Simulation summary

Q: What does r2SCAN+rVV10 give for the reaction Te-O + NH3 → Te-NH2 + H-O of one molecule with one Te-O bond in amorphous-phase TeO<sub>2</sub> (at one 1.84 Å bond picked for a low transition state, with the attacked Te bonded to 4 O, and the leaving O to 1 Te, before the molecule comes) (remark: a learned potential made the glass)?
A: The attacked-Te Bader charge is 2.33 e and the Bader charge of the leaving oxygen is -1.15 e.